Computed values

orthorhombic AgAuS in Fddd, No. 70, +2.4% biaxial strain in the (001) plane, other dimensions held | DFT-PBEsol (remark: doubtful: the gap is so narrow that the bands may be inverted) | me*: 0.18 m_e
rhombohedral Li6SbBi in R-3m, No. 166, +1% biaxial strain in the (0001) plane | DFT-PBE | me*: 0.33 m_e
monoclinic silica (SiO2) in C2/c, No. 15 | DFT-r2SCAN | me*: 0.54 m_e; vs measured: SiO2 (amorphous): electron mass = 0.5 m_e (film, tunnelling effective mass, thermally grown thin oxide, Fowler-Nordheim tunnelling)
InGaAlP3 in Imm2, on the lattice of InGaAlAs3 | DFT-PBEsol | me*: 0.07 m_e
monoclinic In3GaAl2N6 in Cm, No. 8 | revPBE | me*: 0.13 m_e
orthorhombic Sr2BiNbO6 in Pmm2, No. 25, at 12 GPa | DFT-PBEsol (remark: doubtful: the gap is so narrow that the bands may be inverted) | me*: 1.54 m_e
GeSi4C5 in P3m1, +0.5% biaxial strain in the (0001) plane | DFT-PBEsol | me*: 0.34 m_e
monoclinic Al12As9SbP2 in Pm, No. 6 | DFT-PBE (remark: doubtful) | me*: 0.32 m_e
monoclinic CuGaSiO4 in Cc, No. 9, -0.5% biaxial strain in the (001) plane | r2SCAN+D4 | me*: 1.04 m_e
trigonal Mg6SeTe5 in P3m1, No. 156 | DFT-PBEsol | me*: 0.21 m_e
monoclinic InGaAl2O6 in Cm, No. 8, +1.5% biaxial strain in the (010) plane, other dimensions held | DFT (LDA) | me*: 0.30 m_e
tetragonal HfZr2SnSe8 in I-4, No. 82 | DFT (LDA) | me*: 0.54 m_e
orthorhombic BaHgGeSe4 in Ama2, No. 40, +3.6% shear strain between [001] and [010] | LAK | me*: 0.47 m_e
trigonal MgCdZn2O4 in P3m1, No. 156 | DFT-PBE | me*: 0.15 m_e
orthorhombic Sr2ZrPbO6 in Pmm2, No. 25 | DFT-PBEsol | me*: 0.30 m_e
monoclinic La3YO6 in Pm, No. 6, -0.5% biaxial strain in the (001) plane | DFT-r2SCAN | me*: 1.25 m_e